r2SCAN predicts that Ti3Tc [Fm-3m] has a volume of 16 Å³ per atom.
r2SCAN+rVV10 gives RbAuC4 [Fmmm] a volume of 18 Å³ per atom.